Sr4PI5 in C2/m, monoclinic was studied in r²SCAN+rVV10, where its electrons per atom (filled shells, P 3p) equals 5.0, its band centre from the valence band top (filled shells, P 3p) equals -0.42 eV, its electrons per atom (filled shells, I 5p) equals 5.7 and its band centre from the valence band top (filled shells, I 5p) equals -2.54 eV.
Cr2AlTe4 in Fd-3m, cubic was studied in r²SCAN+rVV10, where its electrons per atom (filled shells, Al 3p) equals 1.8, its electrons per atom (filled shells, Cr 3d) equals 4.8, its band centre from the Fermi level (filled shells, Cr 3d) equals -2.58 eV, its electrons per atom (filled shells, Te 5s) equals 1.7, its band centre from the Fermi level (filled shells, Te 5s) equals -11.95 eV and its electrons per atom (filled shells, Te 5p) equals 4.5.
NaBa3Si23 in Pm-3n was studied in r2SCAN, where its electrons per atom (filled shells, Ba 5p) equals 6.0, its band centre from the Fermi level (filled shells, Ba 5p) equals -14.60 eV, its electrons per atom (filled shells, Si 3p) equals 3.0 and its band centre from the Fermi level (filled shells, Si 3p) equals -4.62 eV.
BiScBa in I4/mmm, tetragonal was studied in r²SCAN+rVV10, where its electrons per atom (filled shells, Ba 5p) equals 6.0, its band centre from the Fermi level (filled shells, Ba 5p) equals -14.45 eV, its electrons per atom (filled shells, Sc 3d) equals 1.8, its band centre from the Fermi level (filled shells, Sc 3d) equals -1.34 eV, its electrons per atom (filled shells, Bi 6s) equals 1.8 and its band centre from the Fermi level (filled shells, Bi 6s) equals -11.12 eV.
Al4C2SeS in I-4, tetragonal was studied in r2SCAN, where its electrons per atom (filled shells, Al 3p) equals 1.5, its electrons per atom (filled shells, C 2p) equals 3.9, its band centre from the valence band top (filled shells, C 2p) equals -1.84 eV, its electrons per atom (filled shells, Se 4p) equals 4.6, its band centre from the valence band top (filled shells, Se 4p) equals -3.06 eV and its electrons per atom (filled shells, S 3p) equals 4.7.
SnCuTi in P6_3/mmc, hexagonal was studied in r2SCAN, where its electrons per atom (filled shells, Sn 5p) equals 3.3 and its band centre from the Fermi level (filled shells, Sn 5p) equals -3.65 eV.
GaNiMn6N2 in Fm-3m, cubic was studied in r2SCAN, where its electrons per atom (filled shells, Ga 4p) equals 2.9, its band centre from the Fermi level (filled shells, Ga 4p) equals -3.39 eV, its electrons per atom (filled shells, N 2p) equals 4.4 and its band centre from the Fermi level (filled shells, N 2p) equals -6.36 eV.
Within r2SCAN, Th8FeS17 in C2/m, monoclinic is found to have an electrons per atom (filled shells, Fe 3d) of 6.3, a band centre from the valence band top (filled shells, Fe 3d) of -3.19 eV, an electrons per atom (filled shells, Th 6d) of 2.2, an electrons per atom (filled shells, Th 5f) of 0.6, a band centre from the valence band top (filled shells, Th 5f) of -2.62 eV and an electrons per atom (filled shells, S 3p) of 4.6.